HSE06 on HSE06+D3(BJ) geometries gives a Mo atom (bonded to 5 S at 2.38 to 2.39 Å and 1 Cl at 2.45 Å; bonded to the added Cl; 3.1 Å into the monolayer MoS2 from the other interface) at Cl on S's site with added H (charge +2; 0.6 Å into the monolayer MoS2 from the interface) in a stack of HfO2 (amorphous) on MoS2 (monolayer) (remark: one small model of the interface) an intrinsic-atomic-orbital (IAO) charge of Mo (ground state) of 0.44 e.